We ran HSE06 on YPt2Al (R-3m, rhombohedral) (remark: doubtful: it includes the strain energy of another functional's geometry) and found that its formation energy is -1.3 eV/atom.